DFT results

Hf3TiFe8 in R3m, +0.75% biaxial strain in the (10-10) plane / DFT-r2SCAN (remark: doubtful) / density of states within about 0.4 eV of the Fermi level: 0.505 states/eV per atom / spin polarisation near the Fermi level: -4.77 % / largest spin moment on one atom: 2.527 μB / energy relative to the unstrained cell: 1.559 meV/atom / mean in-plane stress, positive in tension: 2.309 GPa
SrTaO3 in Pm-3m, on the lattice of SrVO3 / DFT (LDA) / calculated band gap: 0.0 eV
HfPdMnGa in F-43m / MACE-MPA-0 (machine-learned potential) (remark: without LO-TO splitting) / top optical phonon: 159 cm⁻¹
YMn2SnSi in I4mm / PBEsol+DMFT (remark: not the ground state) / calculated band gap: 0.0 eV
K4Li2AlGaP4 in I222 / DFT-r2SCAN / volume: 23 Å³ per atom
CaAgTeF in P4/nmm, -1% uniaxial strain along [001] / PET-MAD-S 1.6 (machine-learned potential) / volume: 21 Å³ per atom
NbW3Se6Te2 in P3m1 / rev-vdW-DF2 / density of states within about 0.4 eV of the Fermi level: 0.284 states/eV per atom
α-quartz SiO2 in P3221 / MVS (remark: doubtful: the differences between the cells may be largely numerical noise or rounding) / mean electron mass: 0.52 electron masses [expt.: SiO2 (amorphous): electron mass = 0.5 m_e (film, tunnelling effective mass, thermally grown thin oxide, Fowler-Nordheim tunnelling)]
Zn2SnSiO6 in R3, on the lattice of Zn2SnGeO6 / TASK (remark: doubtful) / hole mass (harmonic mean over directions): 2.834 m_e
InAu2Sb in P4/mmm / DFT-PBEsol / volume: 22 Å³ per atom
Hg3BiI3 in Pm / PET-OMAD-S (machine-learned potential) / volume: 39 Å³ per atom
hexagonal-diamond Ge, +4.5% shear strain between [0001] and [1-100] / DFT-PBEsol / energy relative to the unstrained cell: 5.402 meV/atom / shear stress: 1.697 GPa
Ca2ScBiO6 in Fm-3m / DFT (LDA) / energy of formation: -2.6 eV per atom
CsKTeF6 in P312 / SevenNet-l3i5 (machine-learned potential) / bulk modulus: 19 GPa
W2Pt2AlCu in P21/m, -3% biaxial strain in the (001) plane / BLYP / density of states within about 0.4 eV of the Fermi level: 0.468 states/eV per atom
Cd4Sn3S2Te5 in Cm, on the lattice of Pb4Sn3S2Te5 / DFT-HSE06 / calculated band gap: 0.7 eV
Li2RuBr6 in R-3 / revTPSS (remark: doubtful: it includes the strain energy of another functional's geometry) / energy of formation: -0.9 eV per atom
La6HfSc2 in C2/m, C2/m order with 67% unlike pairs / r²SCAN-L / density of states within about 0.4 eV of the Fermi level: 1.470 states/eV per atom
V5Se2 in I4/mmm / r²SCAN+D3(BJ) / density of states within about 0.2 eV of the Fermi level: 0.866 states/eV per atom
W2CrMn in Fm-3m, on the lattice of Nb2CrMn / DFT-r2SCAN / bulk modulus: 185 GPa
ZnAlNO in Pmc2_1 / RPA@r²SCAN / energy of formation: -1.7 eV per atom
CsDyO2 in R-3m / SevenNet-0 (machine-learned potential) (remark: without LO-TO splitting) / top optical phonon: 447 cm⁻¹
CeIrAl4Ga2 in P4/mmm, on the lattice of CeIrAl4Si2 / PBEsol+SOC / calculated band gap: 0.0 eV
HfRe2S3Se2Te in Cm, -2.4% biaxial strain in the (001) plane / LAK / mean electron mass: 1.43 electron masses